DFT results

reaction FeH(CO)<sub>4</sub>(g) + e⁻ → FeH(CO)<sub>3</sub>(g) + CO⁺(g) + 2e⁻ by B2GP-PLYP-D3(BJ)//ωB97X-D3(BJ) (remark: not checked against measurements) → minimum energy thermochemically required for the reaction at 0 K 16.02 eV
electron-induced dipolar dissociation of gaseous Nb(SH)<sub>4</sub> into Nb(SH)<sub>3</sub>⁺ and SH⁻ by B2GP-PLYP-D3(BJ)//ωB97X-D3(BJ) (remark: not checked against measurements) → minimum energy thermochemically required for the reaction at 0 K 8.66 eV
the gas-phase dissociative ionization e⁻ + Ru(C4H6)(CO)3 → Ru(CO)3⁺ + 1,3-C4H6 + 2 e⁻, ligand: butadiene by ωB97M-V//ωB97X-D3(BJ) (remark: not checked against measurements) → minimum energy thermochemically required for the reaction at 0 K 9.93 eV
electron-induced dipolar dissociation of gaseous Zn(SH)<sub>2</sub> into Zn(SH)⁺ and SH⁻ by CCSD(T)//ωB97X-D3(BJ) (remark: not checked against measurements) → minimum energy thermochemically required for the reaction at 0 K 9.52 eV
gas-phase ion-pair dissociation e⁻ + ReF<sub>4</sub> → ReF<sub>3</sub>⁺ + F⁻ + e⁻ by r2SCAN-D4//ωB97X-D3(BJ) (remark: not checked against measurements) → minimum energy thermochemically required for the reaction at 0 K 10.37 eV
the gas-phase dissociative electron attachment e⁻ + CF3CH2OH → CF2CH2OH⁻ + F, parent molecule: 2,2,2-trifluoroethanol by CCSD(T)//ωB97X-D3(BJ) (remark: not checked against measurements) → minimum energy thermochemically required for the reaction at 0 K 4.23 eV
the gas-phase dissociative ionization e⁻ + Ag(Me-amd) → Ag⁺ + Me-amd + 2 e⁻, Me-amd: N,N'-dimethylacetamidinato by r2SCAN-D4//ωB97X-D3(BJ) (remark: not checked against measurements) → minimum energy thermochemically required for the reaction at 0 K 9.57 eV
gas-phase ion-pair formation e⁻ + PHEt → PEt⁺ + H⁻ + e⁻ by CCSD(T)//ωB97X-D3(BJ) (remark: not checked against measurements) → minimum energy thermochemically required for the reaction at 0 K 10.66 eV
CHF<sub>2</sub>CF + H⁻ channel of DEA to gaseous CHF<sub>2</sub>CHF, parent molecule: 1,2,2-trifluoroethyl radical by r2SCAN-D4//ωB97X-D3(BJ) (remark: not checked against measurements) → minimum energy thermochemically required for the reaction at 0 K 3.68 eV
CBrI + H⁻ channel of DEA to gaseous CHBrI by CCSD(T)//ωB97X-D3(BJ) (remark: not checked against measurements) → minimum energy thermochemically required for the reaction at 0 K 3.02 eV
the gas-phase dissociative electron attachment e⁻ + HfF2Cl → HfF2 + Cl⁻ by ωB97M-V//ωB97X-D3(BJ) (remark: not checked against measurements; the spin-orbit correction may lower a closed shell slightly too much) → minimum energy thermochemically required for the reaction at 0 K 1.41 eV
H atom elimination from CH2(SiCl3)2 upon gas-phase electron capture to leave the SiCl3CHSiCl3⁻ anion, parent molecule: bis(trichlorosilyl)methane by r2SCAN-D4//ωB97X-D3(BJ) (remark: not checked against measurements) → minimum energy thermochemically required for the reaction at 0 K 0.75 eV